DFT results

Ti2CrRh9 (P4/mmm); DFT-r2SCAN; bulk modulus 246 GPa
monoclinic iridium disulfide (C2/m); DFT-r2SCAN; bulk modulus 120 GPa
monoclinic CaLaFeCrO6 (Pc); r2SCAN+U; bulk modulus 186 GPa
rhombohedral MgHfN2 (R-3m); DFT-r2SCAN; bulk modulus 197 GPa
cubic Cs2AgBiF6 (Fm-3m); DFT-r2SCAN; bulk modulus 43 GPa
tetragonal AuGaSe2 (P42/m); r2SCAN+rVV10; bulk modulus 16 GPa
tetragonal ScTi3Zn4 (P4/mmm); DFT-r2SCAN; bulk modulus 104 GPa
LaMoO4 (Cmcm); r2SCAN+U; bulk modulus 84 GPa
cubic Ta6PtIn (Pm-3); DFT-r2SCAN; bulk modulus 209 GPa
zinc-blende GaBi (F-43m); r2SCAN+rVV10; bulk modulus 45 GPa
cubic Rb3Bi (Fm-3m); r2SCAN+rVV10; bulk modulus 12 GPa
rhombohedral SrSnF6 (R-3); DFT-r2SCAN; bulk modulus 3 GPa